DFT results

| compound | space group | case | method | result |
|---|---|---|---|---|
| W6Mo3Cr3C7N5 | P1 | -0.5% biaxial strain in the (001) plane | r2SCAN | unit cell dimension a 4.900 Å; b-axis length 4.900 Å; unit cell dimension c 11.18 Å; density 12.15 g/cm^3; mean NN distance 2.108 Å; smallest first-neighbour distance of tungsten 2.135 Å |
| TiSiC₂ | R3m | R3m atomic arrangement with 12% mixed pairs | PBEsol | formation energy per atom -0.15 eV per atom |